formula  space group  case  functional  calculated smallest direct gap [eV]
Ba2ThAg2Se5  C2/m  (010) facet, film 4.3 angstroms in thickness  HSE06 hybrid DFT  2.808